DFT results

In2S2ScSi (C2/c), at 4 GPa | LDA | density of states N(E) averaged over approximately E_F ± 0.4 eV: 0.294 states/eV per atom
AgAlU (P6_3/mmc) | WC | magnetic moment: 0.91 μB per atom
Hf3NbO8 (P-4m2), -1.5% biaxial strain in the (001) plane | r2SCAN | lattice parameter a: 3.505 Å | c-axis lattice parameter: 10.36 Å | ρ: 9.874 g/cm^3 | mean NN distance: 2.030 Å | shortest Hf nearest-neighbour distance: 2.034 Å | d_max from Hf to its first coordination shell: 2.035 Å
NSn2Zn (P6_3/mmc) | LDA | formation energy per atom: 0.22 eV atom⁻¹
CuFe2Ni3 (P4/mmm) | PBEsol | density of states N(E) averaged over approximately E_F ± 0.2 eV: 0.746 states/eV per atom | spin polarisation near the Fermi level: -39.53 % | largest local spin magnetic moment μ_spin: 2.517 Bohr magnetons
Pt3Mg7 (Im-3m) | MACE-MPA-0 (machine-learned potential) | minimum optical phonon frequency ω_min at the Γ point (imaginary modes negative): -39.33 cm^-1
BaCu2S4 (I4_1/a) | PBEsol (remark: doubtful: it relaxed to a cell whose proportions differ from the given one's by over 8%) | volume per atom: 22.4 Å³/atom
NaBiS2 (I41/amd), -0.5% uniaxial strain along [110] | r2SCAN | ΔE vs. the undeformed cell: 0.124 meV atom⁻¹ | applied uniaxial stress (σ > 0 for tension): -0.366 GPa